Calculated properties

| formula | case | method | remark | transition level above valence band of amorphous InGaZnO4 (0/-1) [eV] |
|---|---|---|---|---|
| Ga-site Al with added F close to the a-Al₂O₃/a-InGaZnO₄ interface | at a depth of 2.2 Å in amorphous InGaZnO₄ from interface 1 | DFT-r2SCAN | one site in one model; one charge is only metastable; the glass itself may hold the carrier; an unsure charge correction; the same calculation in HSE06 missed its lab check | -0.10 |